Compound	Space group	Case	Theory	Result	expt.
orthorhombic As1 Ga3 In1 P3	Amm2, #38	-	PBEsol	calculated widest gap near the Fermi level 0.844 eV; calculated gap between filled and empty levels 0.844 eV	-
trigonal Se4 Sn1 Ti1	P-3m1, #164	antimony-for-titanium substitution (Sb(Ti)), 1 in 6	HSE06+D3(BJ)	calculated gap between filled and empty levels 0.000 eV	-
tetragonal Cr1 Hf1 Ir1 Ti1	I4/mmm, #139	-	AM05	formation energy -0.46 eV/atom	-
Sc3Ir2Co	P-3m1	(10-10) surface, 3.9 Å film	PBEsol	surface energy 1.88 J/m2	-
CdSe	P42/mnm	-	PBEsol	onset of strong absorption (10 per μm) 2.410 eV; refractive index at 193 nm 2.089; extinction coefficient at 193 nm 1.880	CdSe (P63mc): refractive index = 2.56 (low-intensity index)
tetragonal Ga1 Hf4 Zn1	P4/mcc, #124	silicon-for-gallium substitution (Si(Ga)), 1 in 4	HSE06	density of states within about 0.4 eV of the Fermi level 0.721 states/eV per atom	-
monoclinic Cl1 F2 Ge1 K1	P21/m, #11	neutral native potassium interstitial (K(i)), 40-atom cell	r²SCAN	largest shift of a host atom 1.140 Å	-
triclinic Cu1 Nb1 O3	P-1, #2	(010)-oriented surface, 4.5 Å film	PBEsol	electron affinity 4.56 eV	-